Computed values

Q: What does PBEsol+SOC give for TiTaIn2 (P4/mmm)?
A: The electronic DOS in a window of about ±0.2 eV centered on the Fermi energy is 0.633 states/eV per atom.

Task: estimate the r2SCAN+rVV10 result for TiNiSi<sub>4</sub> (R-3m).
Answer: electronic DOS in a window of about ±0.2 eV centered on the Fermi energy 0.322 states/eV per atom

Task: estimate the PBEsol result for SrGa3Si (I4mm) (remark: doubtful).
Answer: electronic DOS in a window of about ±0.2 eV centered on the Fermi energy 0.239 states/eV per atom

Task: estimate the LDA result for MgHfRh4Zn2 (P4/mmm).
Answer: electronic DOS in a window of about ±0.2 eV centered on the Fermi energy 0.353 states/eV per atom

Task: estimate the LAK result for Nb<sub>2</sub>WAu<sub>2</sub> (I4/mmm).
Answer: electronic DOS in a window of about ±0.2 eV centered on the Fermi energy 0.542 states/eV per atom

Q: What does r²SCAN give for TiTa<sub>2</sub>Ru<sub>3</sub> (P4/mmm)?
A: The electronic DOS in a window of about ±0.2 eV centered on the Fermi energy is 0.870 states/eV per atom.

Q: What does WC give for Nb<sub>2</sub>Mo<sub>3</sub> (R-3m)?
A: The electronic DOS in a window of about ±0.2 eV centered on the Fermi energy is 0.570 states/eV per atom.

Task: estimate the AM05 result for Sc<sub>3</sub>TiAu<sub>4</sub> (P4/mmm) (in the Sc<sub>3</sub>TiIr<sub>4</sub> lattice).
Answer: electronic DOS in a window of about ±0.2 eV centered on the Fermi energy 0.907 states/eV per atom

Q: What does r2SCAN+SOC give for ScPdF6 (P-1)?
A: The electronic DOS in a window of about ±0.2 eV centered on the Fermi energy is 0.564 states/eV per atom.

Q: What does PBEsol give for K2CrO2 (P-3m1)?
A: The electronic DOS in a window of about ±0.2 eV centered on the Fermi energy is 0.282 states/eV per atom, the DOS spin polarization near E<sub>F</sub> is 40.40 % and the maximum local spin moment is 2.589 μB.

Task: estimate the LDA result for LaCuGaAl<sub>2</sub> (Imm2) (in the LaPdGaAl<sub>2</sub> lattice).
Answer: electronic DOS in a window of about ±0.2 eV centered on the Fermi energy 0.316 states/eV per atom

Task: estimate the HSE06 result for Sc<sub>2</sub>ZnIn (P4/mmm).
Answer: electronic DOS in a window of about ±0.2 eV centered on the Fermi energy 0.498 states/eV per atom, mean Fermi speed 4.206 10⁵ m/s, G<sub>H</sub> 45.76 GPa, Hill-averaged Young's modulus 114.4 GPa, C<sub>11</sub> 106.0 GPa and C<sub>12</sub> 59.32 GPa

Q: What does WC give for LaNiIn<sub>2</sub>Si (Imm2)?
A: The electronic DOS in a window of about ±0.2 eV centered on the Fermi energy is 0.294 states/eV per atom.

Task: estimate the LDA result for Ag<sub>5</sub>Sn (R32).
Answer: electronic DOS in a window of about ±0.2 eV centered on the Fermi energy 0.254 states/eV per atom

Task: estimate the r²SCAN result for Sc4HfAg (P4/mmm).
Answer: electronic DOS in a window of about ±0.2 eV centered on the Fermi energy 1.433 states/eV per atom, polarization-averaged intraband plasma energy 2.850 eV, ab-plane unscreened plasma frequency 3.184 eV, intraband plasma frequency ω<sub>p</sub> (E ∥ c) 2.023 eV, bulk resistivity × MFP, directional mean 15.38 10⁻¹⁶ Ω m² and ρλ figure of merit for basal-plane transport 13.18 10⁻¹⁶ Ω m²

Q: What does WC+SOC give for Mo2Ru (I4/mmm) (on the lattice of Ta2Ru)?
A: The electronic DOS in a window of about ±0.2 eV centered on the Fermi energy is 1.371 states/eV per atom and the mean Fermi speed is 3.706 10⁵ m/s.

Q: What does rSCAN give for CaYPt<sub>2</sub> (P4/mmm) (under uniaxial strain of +0.75% in the [001] direction)?
A: The electronic DOS in a window of about ±0.2 eV centered on the Fermi energy is 0.421 states/eV per atom.

Task: estimate the PBEsol result for La<sub>4</sub>Sc<sub>4</sub>SeS (C2/m) (in the La<sub>4</sub>Al<sub>4</sub>SeS lattice).
Answer: electronic DOS in a window of about ±0.2 eV centered on the Fermi energy 1.503 states/eV per atom

Task: estimate the PBEsol result for Hf2N (R-3m).
Answer: electronic DOS in a window of about ±0.2 eV centered on the Fermi energy 0.701 states/eV per atom, mean Fermi speed 3.935 10⁵ m/s, polarization-averaged intraband plasma energy 4.831 eV, intraband plasma frequency ω<sub>p</sub> (E ∥ c) 5.220 eV, bulk resistivity × MFP, directional mean 9.927 10⁻¹⁶ Ω m² and ρλ figure of merit for basal-plane transport 11.38 10⁻¹⁶ Ω m²

Q: What does HSE12s give for Sc2Pd2CuAu (Amm2)?
A: The electronic DOS in a window of about ±0.2 eV centered on the Fermi energy is 0.483 states/eV per atom.

Q: What does HSE06 give for HfRu<sub>2</sub>Si<sub>2</sub> (I4/mmm) (in the HfNi<sub>2</sub>Si<sub>2</sub> lattice)?
A: The electronic DOS in a window of about ±0.2 eV centered on the Fermi energy is 0.497 states/eV per atom.

Task: estimate the HSE06 result for BaRh<sub>2</sub>Sn (R-3m).
Answer: electronic DOS in a window of about ±0.2 eV centered on the Fermi energy 0.335 states/eV per atom and mean Fermi speed 6.086 10⁵ m/s

Task: estimate the LDA result for IrRhCdGa (F-43m).
Answer: electronic DOS in a window of about ±0.2 eV centered on the Fermi energy 0.303 states/eV per atom and mean Fermi speed 7.417 10⁵ m/s

Q: What does PBEsol give for RhSi<sub>2</sub> (Fm-3m)?
A: The electronic DOS in a window of about ±0.2 eV centered on the Fermi energy is 0.322 states/eV per atom, the mean Fermi speed is 8.397 10⁵ m/s, the G<sub>H</sub> is 19.72 GPa, the Hill-averaged Young's modulus is 56.99 GPa, the C<sub>11</sub> is 186.1 GPa and the C<sub>12</sub> is 165.9 GPa.